DFT results

HISS gives interstitial O near the interface of SiO2 on Si0.5Ge0.5(001) strained to Si (0.9 Å into the Si0.5Ge0.5 from interface 2, bonded to 1 Ge + 1 Si at charge 0, bonded to 2 Si at charge -2) (remark: one site in one model; shallow levels aren't counted) a lowest-energy charge state over the entire Si₀.₅Ge₀.₅ bandgap of 0.00 e. r2SCAN meta-GGA gives Ge on Si's site near the interface of pseudomorphic Si0.5Ge0.5 on Si(001) (site with 4 bonded Si neighbours, 7.5 Å into Si from interface 1) (remark: one site in one model; shallow levels aren't counted) a lowest-energy charge state over the entire Si₀.₅Ge₀.₅ bandgap of 0.00 e.